r2SCAN predicts that a (110) slab of CaPdBi (about 7 Å thick, with La for the outermost Ca) has a density of states within about 0.2 eV of the Fermi energy of 0.656 states/eV per atom.

r2SCAN gives a (100) slab of ZrCoBC (about 10 Å thick (on the ordered crystal's own axes), with Fe for the outermost Co) a density of states within about 0.2 eV of the Fermi energy of 0.401 states/eV per atom, a spin polarisation near the Fermi level of -27.59 % and a max. atomic spin moment ms of 2.664 μ_B.

PBEsol gives the (10-10) surface of hexagonal TiMnGaC (space group P63mc) (5.1 Å film) a density of states within about 0.2 eV of the Fermi energy of 0.782 states/eV per atom and a spin polarisation near the Fermi level of 8.33 %.

HISS+SOC predicts that the (10-10) surface of TaIrCo (space group P63/mmc) (14.6 Å film) has a density of states within about 0.2 eV of the Fermi energy of 0.325 states/eV per atom.

PBEsol predicts that the (1 0 0) surface of tetragonal RuPd2NiGe2 (space group P42/nmc) (7.3 Å film) has a density of states within about 0.2 eV of the Fermi energy of 0.635 states/eV per atom.

PBEsol+SOC gives the (0001) surface of La2O3-type diuranium trinitride (11.3 Å film) a density of states within about 0.2 eV of the Fermi energy of 1.378 states/eV per atom, a max. atomic spin moment ms of 1.304 μ_B and a magnitude of the largest atomic orbital magnetic moment of 1.361 μ_B.

r2SCAN predicts that a (110) slab of MnAl4 (about 9 Å thick ({210} on the underlying cubic axes), with Tl for the outermost Al) has a density of states within about 0.2 eV of the Fermi energy of 0.419 states/eV per atom, a spin polarisation near the Fermi level of -22.39 % and a max. atomic spin moment ms of 2.785 μ_B.

WC gives the (0 1 0) surface of orthorhombic Mg2Au3Cu (space group Cmmm) (13.4 Å film) a density of states within about 0.2 eV of the Fermi energy of 0.300 states/eV per atom.

AM05 gives the (100) surface of V3W2Mo3 (space group Immm) (6.1 Å film) a density of states within about 0.2 eV of the Fermi energy of 1.045 states/eV per atom.

PBEsol predicts that a (10-10) slab of Hf6ZnSn2 (about 13 Å thick (on the ordered crystal's own axes)) (remark: doubtful: the average over energy may be far from the value at the Fermi level itself, and can even change the other way) has a density of states within about 0.2 eV of the Fermi energy of 1.052 states/eV per atom.

SG4 gives the (1 0 1) surface of tetragonal Ir2Rh (space group P4/mmm) (10.5 Å film) a density of states within about 0.2 eV of the Fermi energy of 1.193 states/eV per atom.

LDA predicts that the (10-11) surface of rhombohedral Sc3Zr2N4 (space group R-3m) (8.3 Å film) has a density of states within about 0.2 eV of the Fermi energy of 0.625 states/eV per atom.

r2SCAN gives the (0 1 0) surface of orthorhombic ScZr4In (space group Cmmm) (21.2 Å film) a density of states within about 0.2 eV of the Fermi energy of 1.329 states/eV per atom.

r2SCAN+rVV10 predicts that the (10-10) surface of rhombohedral PtNi3 (space group R-3m) (4.5 Å film) has a density of states within about 0.2 eV of the Fermi energy of 0.869 states/eV per atom, a spin polarisation near the Fermi level of -60.70 % and a max. atomic spin moment ms of 1.123 μ_B.

HSE12s gives a (10-10) slab of Y3RhGa3Sn2 (about 12 Å thick (on the ordered crystal's own axes), with Si for the outermost Sn) a density of states within about 0.2 eV of the Fermi energy of 0.286 states/eV per atom.

optPBE-vdW predicts that the (0 1 0) surface of monoclinic AgCuAl (space group P21/m) (8.8 Å film) (remark: doubtful) has a density of states within about 0.2 eV of the Fermi energy of 0.345 states/eV per atom.

r2SCAN predicts that the (11-20) surface of trigonal Nb2W3Mo4 (space group P-3m1) (4.5 Å film) has a density of states within about 0.2 eV of the Fermi energy of 0.868 states/eV per atom.

r2SCAN predicts that the (10-10) surface of Ca3NiAl3Si2 (space group P-62m) (5.9 Å film) has a density of states within about 0.2 eV of the Fermi energy of 1.024 states/eV per atom.

HSE06 predicts that tetragonal MnFeAl2 (space group I-4m2) has a density of states within about 0.2 eV of the Fermi energy of 0.347 states/eV per atom, a spin polarisation near the Fermi level of -53.44 % and a max. atomic spin moment ms of 3.460 μ_B.

HSEsol gives the (1 0 1) surface of tetragonal Sc5Ru4Pt (space group P4/mmm) (12.5 Å film) a density of states within about 0.2 eV of the Fermi energy of 0.458 states/eV per atom.

PBEsol gives a (111) slab of potassium hexachlorotechnetate(IV) (about 11 Å thick) a density of states within about 0.2 eV of the Fermi energy of 1.304 states/eV per atom.

r2SCAN gives the (0 1 0) surface of monoclinic Sc2RuGeSi (space group C2/m) (4.0 Å film) a density of states within about 0.2 eV of the Fermi energy of 0.838 states/eV per atom.

HSE06 predicts that the (11-20) surface of rhombohedral Zr2Nb2C3 (space group R-3m) (6.4 Å film) has a density of states within about 0.2 eV of the Fermi energy of 0.502 states/eV per atom.

r2SCAN predicts that a (001) film of Hf4VC5 (about 11 Å thick ({100} on the underlying cubic axes), with B for the outermost C) (remark: doubtful) has a density of states within about 0.2 eV of the Fermi energy of 0.342 states/eV per atom.